Calculated properties

Compound, Symmetry, Method, N(EF) [per eV per atom]
Mg4Zn3Ga, R-3m, DFT-r2SCAN, 0.32
tetragonal GaPd₃, "P4/mbm, no. 127", DFT-r2SCAN, 0.45
monoclinic Cu₂Pt₂Ni₃, "C2/m, no. 12", DFT-r2SCAN, 0.93
tetragonal ZnPdTi, "P4/nmm, no. 129", DFT-r2SCAN, 0.52
Ti3Ga2Al3, Pmmm, DFT-r2SCAN, 0.45
monoclinic Pd₂Ca₂Sb, "C2/c, no. 15", DFT-r2SCAN, 0.37
cubic Ga₆FeLa₂, "Fm3̄m, no. 225", DFT-r2SCAN, 0.32
tetragonal Al₃Au₄CuY₂, "P4̄m2, no. 115", DFT-r2SCAN, 0.53
cubic SnAuYCa, "F4̄3m, no. 216", DFT-r2SCAN, 0.31
tetragonal ZnRhNiHf, "I4̄m2, no. 119", DFT-r2SCAN, 0.31
tetragonal Co₂Fe, "I4/mmm, no. 139", DFT-r2SCAN, 0.68
orthorhombic Co₃TaSc₂, "Cmmm, no. 65", DFT-r2SCAN, 0.33
tetragonal ordered Pd₃Sn₀.₇₅Ge₀.₂₅, "P4/mmm, no. 123", DFT-r2SCAN, 0.22
tetragonal Al₅Mg₂Y, "I4/mmm, no. 139", DFT-r2SCAN, 0.36
monoclinic AuSb₂Se, "C2/m, no. 12", DFT-r2SCAN, 0.50
monoclinic IrRh₆Fe₂, "C2/m, no. 12", DFT-r2SCAN, 1.05
Fe4Ru8Ga3Ge, R-3m, DFT-r2SCAN, 0.53
orthorhombic In₃Ir, "Pnma, no. 62", DFT-r2SCAN, 0.37
hexagonal Bi₂Sn₃PtCa₃, "P6̄2m, no. 189", r²SCAN+rVV10, 0.40
monoclinic GaPd₂Sr₈, "Cm, no. 8", DFT-r2SCAN, 0.54
PdSb2O4, P4/ncc, DFT-r2SCAN, 0.11
orthorhombic Ga₂PtSr, "Cmcm, no. 63", DFT-r2SCAN, 0.43
hexagonal Ga₂U, "P6/mmm, no. 191", DFT-r2SCAN, 0.64
orthorhombic ZnAu₂La, "Pnma, no. 62", DFT-r2SCAN, 0.44
orthorhombic NiScB₃, "Cmcm, no. 63", DFT-r2SCAN, 0.19
Fe2Ni5Pd5, C2/m, DFT-r2SCAN, 0.65
SrMgAg2Sn2, P-3m1, DFT-r2SCAN, 0.42
LaPd5InP2, P4/mmm, DFT-r2SCAN, 0.44
tetragonal Al₂RhNiCo₂Mn₂, "P4̄m2, no. 115", DFT-r2SCAN, 0.30
monoclinic Y₆As₃P₂Se, "C2/m, no. 12", DFT-r2SCAN, 0.16
orthorhombic Ag₂CaTeS₄, "Imma, no. 74", DFT-r2SCAN, 0.052
MnAl2Ge, Cmcm, DFT-r2SCAN, 0.15